Compound	Case	Theory	Remark	Result
AlN(10-10) slab whose top Al atoms each carry one NH2 and whose top N atoms each carry one H	reaction N-H* + Ti(NMe2)4 → N-Ti(NMe2)3* + HNMe2 (first ligand exchange), computational cell spanning 0.93 nm^2	r2SCAN+rVV10	other bonds change too	vibrational zero-point contribution to the energy barrier from the adsorbed state 0.00 eV; zero-point vibrational energy (ZPVE) correction to the transition state energy with respect to the isolated reactants 0.01 eV; zero-point contribution to the reaction energy, with reactants and products each at infinite separation 0.07 eV
alpha-cristobalite SiO2 (101) surface bearing 4.9 F per square nanometre	ligand transfer F* + Htfac → tfac* + HF (tfac = trifluoroacetylacetonate), which hands tfac to a top Si atom (originally bonded to 3 O and 1 F), in-plane supercell area: 1.63 nm2	r2SCAN+rVV10	-	difference in zero-point energy between the transition state and the adsorbed state (TS minus adsorbed) -0.07 eV; ΔZPE‡ (separated reactants → TS) -0.05 eV; ZPE contribution to the adsorption energy of the unreacted adsorbed state 0.03 eV
fluorinated wurtzite ZnO(10-10), with 11.9 F per nm²	ligand transfer F* + BI3 → I* + BFI2, which hands I to a top Zn atom (originally bonded to 4 F and 1 O), 1.34 nm² cell	r2SCAN+rVV10	the surface is metastable, as it has a lower form	difference in zero-point energy between the transition state and the adsorbed state (TS minus adsorbed) -0.01 eV; ΔZPE‡ (separated reactants → TS) 0.02 eV; ZPE contribution to the adsorption energy of the unreacted adsorbed state 0.03 eV
LiF(100) facet	ligand transfer F* + PCl3 → Cl* + PFCl2, which hands Cl to a top Li atom (originally bonded to 5 F), in-plane supercell area: 1.18 nm2	r2SCAN+rVV10	the saddle covers only part of the step	difference in zero-point energy between the transition state and the adsorbed state (TS minus adsorbed) -0.01 eV; ΔZPE‡ (separated reactants → TS) -0.01 eV
W(110) surface, no adsorbates or surface termination groups	reaction F* + SiMe3* → SiMe3F (ligand's removal by a reducing agent's fragment; following SiMe3F → SiMe3* + F*; the grafted Si is bonded to three W of the surface), 1.13 nm² simulation cell	r2SCAN+rVV10	-	ΔZPE‡ -0.03 eV
Si(100)-(2×1), with one H on each dimer atom	reaction Si-H* + Co(iPr-amd)2 → Si-Co(iPr-amd)* + HiPr-amd (ligand exchange on a hydrogen-ended surface; iPr-amd = N,N'-diisopropylacetamidinato), 1.18 nm² cell	r2SCAN+rVV10	crowded by its periodic images	ZPE shift of the forward reaction barrier, from the adsorbed state -0.07 eV
Ge(100)(2×1)-H, one H atop each dimer atom	etch step (*Ge)2GeBr2 + Br(g) → (*Ge)GeBr3 + *Ge• (Br• breaking the Ge-Ge back bond; once the site has reacted with 1 HBr), in-plane supercell area: 1.28 nm2	r2SCAN+rVV10	its electronic state is in doubt; the saddle covers only part of the step	difference in zero-point energy between the transition state and the adsorbed state (TS minus adsorbed) 0.00 eV
InF3(01-12)	ligand transfer F* + Si(CH3)3(NMe2) → NMe2* + SiF(CH3)3, which hands NMe2 to a top In atom (originally bonded to 6 F), 1.17 nm² cell	r2SCAN+rVV10	-	difference in zero-point energy between the transition state and the adsorbed state (TS minus adsorbed) -0.02 eV; ΔZPE‡ (separated reactants → TS) -0.02 eV; ZPE contribution to the adsorption energy of the unreacted adsorbed state 0 eV; zero-point contribution to the reaction energy with reactants and products both at infinite separation 0.00 eV
clean bixbyite Sc2O3(111)	ligand transfer O* + SF4 → O-SF3* + F*, which hands F to a top Sc atom (originally bonded to 5 O), in-plane supercell area: 1.67 nm2	r2SCAN+rVV10	-	difference in zero-point energy between the transition state and the adsorbed state (TS minus adsorbed) -0.01 eV; ΔZPE‡ (separated reactants → TS) 0.00 eV; ZPE contribution to the adsorption energy of the unreacted adsorbed state 0.01 eV
(100) ScF3 at the fivefold site	ligand transfer F* + TiCl4 → Cl* + TiFCl3, which hands Cl to a top Sc atom (originally bonded to 5 F), in-plane supercell area: 1.62 nm2	r2SCAN+rVV10	-	difference in zero-point energy between the transition state and the adsorbed state (TS minus adsorbed) -0.01 eV; ΔZPE‡ (separated reactants → TS) 0.02 eV; ZPE contribution to the adsorption energy of the unreacted adsorbed state 0.04 eV; zero-point contribution to the reaction energy with reactants and products both at infinite separation 0.01 eV
GaSb (110) surface, otherwise clean	reaction C2H5* → H* + C2H4(g) (β-hydride elimination; the group's β H atom goes to a surface Sb atom that is three or more bonds from its site) at two bonded surface atoms (Ga-C2H5 and bare Sb), 1.58 nm² simulation cell	r2SCAN+rVV10	-	ΔZPE‡ -0.20 eV; ΔZPE of reaction (to separated products) -0.19 eV
bare monoclinic WO3(001)	etch step CH2F2(g) → CH2F (on 1 O) + F (on 1 W) (CH2F2 breaking its C-F bond), 1.08 nm² cell	r2SCAN+rVV10	-	difference in zero-point energy between the transition state and the adsorbed state (TS minus adsorbed) -0.02 eV; ΔZPE‡ (separated reactants → TS) 0.02 eV; ZPE contribution to the adsorption energy of the unreacted adsorbed state 0.04 eV; ZPVE correction to ΔE_rxn (product relative to separated reactants) 0.05 eV
hydroxylated monoclinic HfO2(-111), with 2.3 terminal OH and 2.3 bridging OH per nm²	reaction O-H* + ZnCl2 → O-ZnCl* + HCl (first ligand exchange), computational cell spanning 1.31 nm^2	r2SCAN+rVV10	-	vibrational zero-point contribution to the energy barrier from the adsorbed state -0.11 eV; zero-point vibrational energy (ZPVE) correction to the transition state energy with respect to the isolated reactants -0.07 eV; vibrational zero-point contribution to the adsorption energy ΔE_ads in the pre-reaction complex 0.04 eV; zero-point contribution to the reaction energy, with reactants and products each at infinite separation -0.10 eV
amorphous Si3N4 substrate covered with NH2 at 4.3 per nm² and NH at 4.3 per nm²	etch step (*N)2(*NH)Si(NH2) + HF(g) + H2O(g) → (*N)(*NH)SiF(NH2) + *NH + H2O(g) (HF breaking the Si-N back bond (to *N), with H2O as the proton's relay), scission of the 1.81 Å bond at the Si with starting Si-N bonds of 1.71, 1.71, 1.81 and 1.85 Å, in-plane cell area 1.16 nm²	r2SCAN+rVV10	one patch of a glass that a learned potential made; one site of one small amorphous model; the surface is metastable, as it has a lower form	zero-point energy term ΔZPE in the reaction barrier from the adsorbed state -0.10 eV; zero-point correction to the barrier measured from the separated reactants 0.08 eV; ΔE_ZPE (coadsorption of both molecules, before reaction) 0.19 eV
clean Si(001)-2×1, with its top three layers of Ge	reaction SiH4(g) → SiH3* + H* (dissociative adsorption) at the two atoms of one dimer (bare Ge and bare Ge), 2.36 nm² cell	r2SCAN+rVV10	-	ZPE shift of the forward reaction barrier, from the adsorbed state -0.04 eV; difference in zero-point energy between the transition state and the separated reactants -0.02 eV; change in the pre-reaction adsorption energy on including ZPE 0.02 eV; ZPE(product) − ZPE(separated reactants) 0.04 eV
Nb(110) surface, no adsorbates or surface termination groups	reaction WF6 → WF5* + F* (dissociative adsorption), 1.23 nm² simulation cell	r2SCAN+rVV10	a structure isn't fully relaxed; other bonds change too	zero-point vibrational correction to Ea, from the start of the path -0.02 eV; difference in zero-point energy between the transition state and the separated reactants -0.03 eV